Crystal & Space group & Case & Method & Result \\
\hline
GeSi$_{7}$ & P$\bar{4}$m2 & (001) biaxial strain, ε$_{∥}$ = -3%, ε$_{⊥}$ = 0 & revPBE & lowest optical phonon frequency at Γ (imaginary shown as negative) 97.15 1/cm \\
NbMoAs$_{4}$ & Cm & [010] axis strained uniaxially by -1.2% & RPBE+SOC & density of states within about 0.2 eV of the Fermi energy 0.473 states/eV per atom \\